Calculated properties

Q: What does r2SCAN give for complex of one oxygen vacancy and 2 hydrogen atoms near the m-HfO2(001)/a-SiO2 interface (1.5 Å from interface 1, on the monoclinic HfO2 side) (remark: one site in one model; shallow levels aren't counted; the passivant doesn't stay bonded at the defect; includes a wider rearrangement of the stack; its depth differs with its charge)?
A: The preferred charge state with EF at the top of the valence band of monoclinic HfO2 is 4 e and the stable q for EF = CBM of monoclinic HfO2 is -1 e.